Simulation summary

VMn$_{4}$N$_{5}$ (I4/mmm, No. 139) by r2SCAN => bulk modulus 229 GPa
CuGa2O3(OH) (P21/c) by r²SCAN+D4 => bulk modulus 146 GPa
Ni$_{7}$Ge (Fm$\bar{3}$m, No. 225) by r2SCAN => bulk modulus 208 GPa
PtTa$_{2}$C (P6$_{3}$/mmc, No. 194) by r2SCAN => bulk modulus 270 GPa
ZrTi3O8 (C2/c) by r2SCAN => bulk modulus 187 GPa
Zr$_{3}$P$_{2}$SeI (R3m, No. 160) by r²SCAN+D4 => bulk modulus 47 GPa
Zr2O2SeS (P21) by r²SCAN+rVV10 => bulk modulus 141 GPa
Ni$_{4}$GeAs (Pnma, No. 62) by r2SCAN => bulk modulus 163 GPa
Co$_{2}$N (Pnnm, No. 58) by r2SCAN => bulk modulus 199 GPa
V$_{2}$Na$_{2}$As$_{2}$O (I4/mmm, No. 139) by r2SCAN => bulk modulus 66 GPa
TbY3Al8 (R3m) by r2SCAN => bulk modulus 86 GPa
Ir$_{12}$Ba$_{7}$CsO$_{38}$ (R3, No. 146) by r2SCAN => bulk modulus 120 GPa
Ga$_{7}$Pt$_{2}$Ru$_{4}$ (I4/mmm, No. 139) by r2SCAN => bulk modulus 204 GPa
TiMg$_{22}$Li$_{3}$Ge$_{13}$ (R3, No. 146) by r2SCAN => bulk modulus 54 GPa
LaCa$_{5}$Ge$_{3}$ (P3m1, No. 156) by PBEsol => bulk modulus 40 GPa
Th$_{3}$As$_{4}$ (R$\bar{3}$m, No. 166) by r²SCAN+rVV10 => bulk modulus 73 GPa
Gd$_{2}$GeO$_{5}$ (P2$_{1}$/c, No. 14) by r²SCAN+rVV10 => bulk modulus 128 GPa
Mn$_{8}$Ge (Cmcm, No. 63) by r2SCAN => bulk modulus 78 GPa
GeSb (R3m, No. 160) by r2SCAN => bulk modulus 35 GPa
Nb$_{3}$Ag$_{2}$Se$_{6}$ (Pbcn, No. 60) by r2SCAN => bulk modulus 67 GPa
Ni$_{9}$O$_{14}$ (P$\bar{1}$, No. 2) by r²SCAN+U => bulk modulus 135 GPa
Ti$_{4}$Ge$_{3}$ (I$\bar{4}$3d, No. 220) by PBEsol => bulk modulus 138 GPa
TiNiBa$_{2}$O$_{6}$ (P$\bar{3}$m1, No. 164) by r²SCAN+U => bulk modulus 87 GPa
Mg$_{4}$As$_{2}$Te (R$\bar{3}$m, No. 166) by r2SCAN => bulk modulus 43 GPa
UThO$_{4}$ (P4/mmm, No. 123) by r2SCAN => bulk modulus 204 GPa
RhNi$_{5}$Zr$_{2}$ (Amm2, No. 38) by r2SCAN => bulk modulus 191 GPa
V$_{2}$Ti$_{2}$Rh$_{2}$N$_{3}$ (P$\bar{3}$m1, No. 164) by r2SCAN => bulk modulus 232 GPa
Mg2Tc(BF4)6 (P-1) by r²SCAN+rVV10 => bulk modulus 29 GPa
Cu2Ga (R3m) by r2SCAN => bulk modulus 138 GPa
antiperovskite BiCa$_{3}$N by r2SCAN => bulk modulus 59 GPa
Pd$_{5}$Sb (C2/m, No. 12) by r2SCAN => bulk modulus 153 GPa
Ni13Ir8Si2B6 (Fm-3m) by r2SCAN => bulk modulus 279 GPa